| Crystal | Case | Method | Filled surface states above valence top [eV] | Empty surface states below conduction bottom [eV] | Tensile surface stress averaged over directions [N/m] |
|---|---|---|---|---|---|
| kosmochlor (NaCrSi<sub>2</sub>O<sub>6</sub>) | (110) surface, terminated by O over CrO | r²SCAN+U | 0.47 | 0.34 | 0.6 |